Computed values

Bi2Sb2S3Te3 (Cm), sheet, 1 layer; HSE; theoretical band gap: 1.20 eV
AgLaO₂ (R3̄m, rhombohedral), (112̄0) face, 7.6 Å thick; PBE+D3(BJ); ionization potential (IP): 4.20 eV
CdHgSSe (R3m, rhombohedral), (112̄0) face, 6.5 Å thick; GGA-PBE; ionization potential (IP): 5.63 eV
GaS₈V₄ (F4̄3m, cubic), (001) face, 9.6 Å thick; r²SCAN; mean density of states in a window of roughly ±0.2 eV centred on EF: 0.134 states/eV per atom; spin polarization ratio near the Fermi energy: -88.06 %; maximum local spin moment: 1.470 μ_B
Ag2In5 (C2/m), (100) surface, 5.0 Å film; GGA-PBE; WF: 3.95 eV
Al₂CuRh (P4/mmm, tetragonal); PET-OMat-S (machine-learned potential); volume per atom: 13.4 Å3/atom
CdMg₂O₄Zn (P3m1, trigonal); MACE-MPA-0 (machine-learned potential); G_Hill: 34.12 GPa; polycrystalline Young's modulus (Hill): 92.23 GPa; C11: 148.7 GPa; C12: 79.15 GPa; C13: 75.74 GPa; C33: 174.8 GPa
GeMgO₆Ti₂ (R3, rhombohedral); DFT-LDA; conduction-band effective mass: 2.41 m0
zinc oxide, (101̄0) thin film, ca. 11 Å thick, outermost zinc exchanged for cadmium; HSE06@PBE; ionization potential (IP): 6.52 eV
AlAs₃Ga₂ (Imm2, orthorhombic), (010) face, 18.1 Å thick; r²SCAN; electron affinity: 4.20 eV
Bi₂Se (P3̄m1, trigonal), P(Se) center (6-fold site), substitution level 1/12; GGA-PBEsol; substitutional energy: 1.34 eV
Hf₆S₆SeTe₅ (P31m, trigonal); PBE+D3(BJ); mean density of states in a window of roughly ±0.4 eV centred on EF: 0.256 states/eV per atom; energy relative to the composition-weighted average of HfSSe and HfSTe in their P3̄m1 forms: 2.126 meV atom⁻¹
CdSSe₂Zn₂ (Cm, monoclinic), (010) face, 4.1 Å thick; HSE06@PBE; electron affinity: 3.37 eV
AsLi₄Mg₄P₃ (P4̄3m, cubic); rev-vdW-DF2; conduction-band effective mass: 0.30 m0
Cu₄KS₃ (P4/mmm, tetragonal); GGA-PBEsol (remark: doubtful); mean density of states in a window of roughly ±0.4 eV centred on EF: 0.403 states/eV per atom
Al₃As₃GaP (Cm, monoclinic), (010) face, 6.0 Å thick; r²SCAN; theoretical minimum direct band gap: 0.639 eV
AlGaInSb₃ (Imm2, orthorhombic), (100) face, 8.9 Å thick; HSE06@PBE; theoretical minimum direct band gap: 1.164 eV
CoScSn (Fmmm, orthorhombic); GGA-PBEsol; volume per atom: 17.2 Å3/atom
CdMnTe2 (P-3m1), (11-20) surface, 8.3 Å film; revPBE; electron affinity: 4.78 eV
tungsten diselenide, V(W)⁰ center in a sheet, cell size N_atoms = 36; HSE (remark: doubtful: the step to a band edge, which was taken from another method's bands, may not hold here); electron affinity: 4.82 eV
B2 CoTi, Zn(Ti) center, substitution level 1/16; GGA-PBE (remark: doubtful); mean density of states in a window of roughly ±0.4 eV centred on EF: 0.892 states/eV per atom; cell spin magnetic moment: 12.25 μ_B; maximum local spin moment: 1.011 μ_B
TiNiSi4 (P4/mmm), Co substituting for Ni, 1 in 4; r²SCAN; mean density of states in a window of roughly ±0.4 eV centred on EF: 0.321 states/eV per atom
Mg₄O₅Zn (Immm, orthorhombic), (001) face, 15.1 Å thick; GGA-PBE; electron affinity: 2.86 eV
In5Al2P7 (R3m), neutral Cu interstitial, 42-atom cell, from the pure elements; GGA-PBEsol; E_form: 1.58 eV